Computed values

| crystal | symmetry | method | g(EF) [per eV per atom] |
|---|---|---|---|
| Ba5Ga2As6 | Pbam | r²SCAN+rVV10 | 0.048 |
| ZrGa2 | Cmmm | r2SCAN | 0.31 |